Computed values

ClCs$_2$HO [P2$_1$/m] by r2SCAN+rVV10 → ΔE$_f$ -1.79 eV/atom
Ca5Ti5Ge2F38 [P-1] by r2SCAN+U → volume 15.5 A^3/atom
NiO$_5$PV [C2/c] by PBE+U → ΔE$_f$ -2.26 eV/atom
PuNi4Cd [F-43m] by r²SCAN → volume 14.3 A^3/atom
LaNO$_2$V [P2$_1$2$_1$2$_1$] by GGA-PBEsol (remark: the magnetic order is undecided) → maximum local moment m$_{max}$ 0.29 μB, magnetisation μ$_{0M}$ 0.00 T, modulus of the electron spin polarization P(E$_F$) 0.0 %, E(lowest non-FM order) − E(FM) -2 meV per magnetic atom
La(OH)$_3$·5H$_2$O [Cm], compare: mixture by PBE against the same mixture → PBE energy relative to the mixture of competing phases 0.0 meV per atom
Cu$_2$La$_4$O$_4$Se$_3$ [Amm2] by r2SCAN+rVV10 → calculated density 6.50 g/cm3, energy relative to competing phases 16 meV per atom, E$_{coh}$ 6.13 eV/atom
AsKMn [P4/nmm] by r²SCAN → ΔE$_f$ -0.69 eV/atom
CeOs$_4$P$_{12}$ [Im$\bar{3}$] by HSE → calculated minimum direct energy gap 1.15 eV [experimental value: optical gap = 0.3 eV (filled skutterudite, optical)]
MnO$_3$Ra [P6$_3$/mmc] by r2SCAN+U → maximum local moment m$_{max}$ 2.55 μB, magnetisation μ$_{0M}$ 0.00 T, E(lowest non-FM order) − E(FM) -103 meV per magnetic atom
Ba$_3$BrIn$_2$O$_5$ [P4/mmm] by r2SCAN+rVV10 → volume 20.4 A^3/atom
Fe$_3$Li$_5$O$_{10}$Si$_2$ [C2] by r2SCAN+U (remark: the magnetic order is undecided) → magnetization M 0.00 Bohr magnetons per atom
LaPtAs [P-6m2] by r2SCAN+rVV10 → volume 22.3 A^3/atom
Cu$_3$PS$_4$ [Pmn2$_1$] by r2SCAN+rVV10 → magnetization M 0.00 Bohr magnetons per atom
Cs2MnSnS4 [I-4] by GGA-PBE → calculated density 3.66 g/cm3, energy relative to competing phases 43 meV per atom, E$_{coh}$ 3.45 eV/atom
HMnO$_2$ [P2$_1$] by r2SCAN+rVV10 → maximum local moment m$_{max}$ 3.18 μB, magnetisation μ$_{0M}$ 0.00 T, E(lowest non-FM order) − E(FM) -31 meV per magnetic atom
MgCr2O4 [Fd-3m] by r²SCAN → ΔE$_f$ -2.64 eV/atom [experimental value: formation enthalpy = -1771.1 kJ/mol (spinel, 298 K)]
Ta4WB5 [Cmcm] by GGA-PBE → calculated density 14.30 g/cm3, energy relative to competing phases -1 meV per atom, E$_{coh}$ 7.96 eV/atom, density of states at the Fermi level 0.27 per eV per atom
F$_2$FeO$_4$Rb$_2$S [P2$_1$] by r2SCAN+U → maximum local moment m$_{max}$ 3.34 μB, magnetisation μ$_{0M}$ 0.00 T, E(lowest non-FM order) − E(FM) -2 meV per magnetic atom
CuN$_3$NpSr [Cmcm] by r²SCAN → magnetization M 0.00 Bohr magnetons per atom
Zr4MoCoSi2 [I4/mcm] by r²SCAN → ΔE$_f$ -0.56 eV/atom
MnN$_2$Th [P3$_1$21] by r2SCAN linear response, Monte Carlo → T_N (linear response) 890 K
I$_2$IrLa$_2$ [P$\bar{3}$m1] by vdW-DF-cx → volume 33.8 A^3/atom
Al$_2$AsO$_8$V [C2] by r2SCAN+U → calculated density 2.61 g/cm3